{"compound": "Pa-3 PtAs2(100) on Pa-3 PtP2(100)", "method": "r2SCAN+rVV10", "work of separation per unit area [J m-2]": 3.39, "shortest interatomic distance across the interface [angstrom]": 2.41, "interface dipole Δ [eV]": -0.0846}
{"compound": "δ-NbN(100)/hexagonal BN(0001) junction, coincidence cell 2", "method": "r2SCAN+rVV10", "remark": "this method failed a lab check: work of separation", "work of separation per unit area [J m-2]": 0.530}
{"compound": "Al(111)/SrGeO3(11-1) junction, coincidence cell 2", "method": "r2SCAN+rVV10", "remark": "this method failed a lab check: work of separation", "work of separation per unit area [J m-2]": 0.632}
{"compound": "ErMg(100)/Cu2ZnGeS4(001) junction", "method": "r2SCAN+rVV10", "remark": "this method failed a lab check: work of separation", "work of separation per unit area [J m-2]": 3.37}
{"compound": "Be(0001)/CaMg2Bi2(0001) junction", "method": "r2SCAN+rVV10", "remark": "this method failed a lab check: work of separation", "work of separation per unit area [J m-2]": 1.10}
{"compound": "I4/mmm Ba2ZrS4(001) on F-43m InP(110)", "method": "r2SCAN+rVV10", "work of separation per unit area [J m-2]": 0.478, "shortest interatomic distance across the interface [angstrom]": 2.61, "interface dipole Δ [eV]": -1.51}
{"compound": "SrHg(110)/WC(10-10) junction", "method": "r2SCAN+rVV10", "work of separation per unit area [J m-2]": 2.30, "shortest interatomic distance across the interface [angstrom]": 2.48, "work function difference (film minus the substrate) [eV]": -2.49}
{"compound": "Cu6Sn5(110)/VB(010) junction", "method": "r2SCAN+rVV10", "work of separation per unit area [J m-2]": 3.76, "shortest interatomic distance across the interface [angstrom]": 2.19, "work function difference (film minus the substrate) [eV]": 0.506}
{"compound": "tetragonal YSi2(001)/Cu(111) junction, coincidence cell 3", "method": "r2SCAN+rVV10", "work of separation per unit area [J m-2]": 2.55, "shortest interatomic distance across the interface [angstrom]": 2.18, "work function difference (film minus the substrate) [eV]": -0.304}
{"compound": "SrPd5(11-21)/Mg2SiO4(010) junction", "method": "r2SCAN+rVV10", "remark": "this method failed a lab check: work of separation", "work of separation per unit area [J m-2]": 1.48}
{"compound": "Mg2PN3(100)/BeO(0001)B junction, coincidence cell 2", "method": "r2SCAN+rVV10", "work of separation per unit area [J m-2]": 2.15, "shortest interatomic distance across the interface [angstrom]": 1.56, "interface dipole Δ [eV]": -0.221}
{"compound": "Ca3GeO(110)/hexagonal BN(0001) junction", "method": "r2SCAN+rVV10", "work of separation per unit area [J m-2]": 0.492, "shortest interatomic distance across the interface [angstrom]": 1.49, "interface dipole Δ [eV]": 0.442}
{"compound": "HgF2(110)/Si(110) junction, coincidence cell 4", "method": "r2SCAN+rVV10", "work of separation per unit area [J m-2]": 3.28, "shortest interatomic distance across the interface [angstrom]": 1.60, "interface dipole Δ [eV]": 0.602}
{"compound": "I41/amd Sn(100) on Cmcm Y3Ge4(001)", "method": "r2SCAN+rVV10", "work of separation per unit area [J m-2]": 1.44, "shortest interatomic distance across the interface [angstrom]": 2.77, "work function difference (film minus the substrate) [eV]": 1.05}
{"compound": "PtAs2(110)/Mg2Sn(110) junction", "method": "r2SCAN+rVV10", "work of separation per unit area [J m-2]": 1.65, "shortest interatomic distance across the interface [angstrom]": 2.53, "interface dipole Δ [eV]": 0.913}
{"compound": "NbRuSb(110)/SrS(100) junction, coincidence cell 2", "method": "r2SCAN+rVV10", "work of separation per unit area [J m-2]": 0.970, "shortest interatomic distance across the interface [angstrom]": 2.58, "interface dipole Δ [eV]": 1.52}
{"compound": "P63/mmc Ti2AlN(0001) on Fm-3m PaN(111)", "method": "r2SCAN+rVV10", "work of separation per unit area [J m-2]": 4.24, "shortest interatomic distance across the interface [angstrom]": 1.92, "work function difference (film minus the substrate) [eV]": 0.390}
{"compound": "RuTe2(100)/Si(110) junction, coincidence cell 2", "method": "r2SCAN+rVV10", "work of separation per unit area [J m-2]": 1.95, "shortest interatomic distance across the interface [angstrom]": 2.41, "interface dipole Δ [eV]": -0.677}
{"compound": "Na2O(111)/CeO2(111) junction", "method": "r2SCAN+rVV10", "work of separation per unit area [J m-2]": 0.973, "shortest interatomic distance across the interface [angstrom]": 2.57, "interface dipole Δ [eV]": -2.60}
{"compound": "Fm-3m Pt(110) on P42/mnm MgTa2O6(101)", "method": "r2SCAN+rVV10", "remark": "this method failed a lab check: work of separation", "work of separation per unit area [J m-2]": 1.09}
{"compound": "Ag2O3(010)/CuGaS2(110) junction", "method": "r2SCAN+rVV10", "work of separation per unit area [J m-2]": 2.28, "shortest interatomic distance across the interface [angstrom]": 1.87, "interface dipole Δ [eV]": 0.794}
{"compound": "BaMoO4(001)/tetragonal ZrO2(001) junction", "method": "r2SCAN+rVV10", "work of separation per unit area [J m-2]": 1.10, "shortest interatomic distance across the interface [angstrom]": 2.07, "interface dipole Δ [eV]": -1.24}
{"compound": "Cs2HgO2(101)/La2GeI2(0001) junction", "method": "r2SCAN+rVV10", "work of separation per unit area [J m-2]": 0.190, "shortest interatomic distance across the interface [angstrom]": 3.77, "interface dipole Δ [eV]": -1.41}
{"compound": "InGaO3(11-20)/AlInAs2(100) [zincblende (110)] junction", "method": "r2SCAN+rVV10", "work of separation per unit area [J m-2]": 1.86, "shortest interatomic distance across the interface [angstrom]": 1.71, "interface dipole Δ [eV]": -0.869}
{"compound": "SrTiO3(100)/YOF(0001) junction", "method": "r2SCAN+rVV10", "work of separation per unit area [J m-2]": 0.535, "shortest interatomic distance across the interface [angstrom]": 2.09, "interface dipole Δ [eV]": 0.209}
{"compound": "TiTe2(0001)/HfIr3(111) junction", "method": "r2SCAN+rVV10", "work of separation per unit area [J m-2]": 1.68, "shortest interatomic distance across the interface [angstrom]": 2.63, "work function difference (film minus the substrate) [eV]": -0.0703}
{"compound": "CuBSe2(110)/hexagonal MoTe2(0001) junction, coincidence cell 2", "method": "r2SCAN+rVV10", "work of separation per unit area [J m-2]": 0.262, "shortest interatomic distance across the interface [angstrom]": 3.54, "interface dipole Δ [eV]": -0.101}
{"compound": "Pb(111) coating on TaN-terminated Ta2N(10−11) (ε-Fe2N structure)", "method": "r2SCAN+rVV10", "interface separation energy [J m-2]": 1.50, "work of adhesion Wad (at most 2γ_metal) [J m-2]": 0.931, "contact angle [°]": 0, "interfacial distance [angstrom]": 2.23}
{"compound": "Rb2S(110)/SrTiO3(110) junction", "method": "r2SCAN+rVV10", "work of separation per unit area [J m-2]": 0.784, "shortest interatomic distance across the interface [angstrom]": 2.75, "interface dipole Δ [eV]": -2.17}
{"compound": "In(101) coating on CaF2(110) (fluorite structure)", "method": "r2SCAN+rVV10", "remark": "this method failed a lab check: a work of adhesion's change between two substrates", "interface separation energy [J m-2]": 0.420, "work of adhesion Wad (at most 2γ_metal) [J m-2]": 0.416, "contact angle [°]": 101}
{"compound": "Ba3SnO(110)/MgAl2O4(110) junction", "method": "r2SCAN+rVV10", "remark": "this method failed a lab check: work of separation", "work of separation per unit area [J m-2]": 1.20}
{"compound": "Xe(100)/Ba2ZnAs2(010) junction", "method": "r2SCAN+rVV10", "work of separation per unit area [J m-2]": 0.159, "shortest interatomic distance across the interface [angstrom]": 3.82, "interface dipole Δ [eV]": -0.300}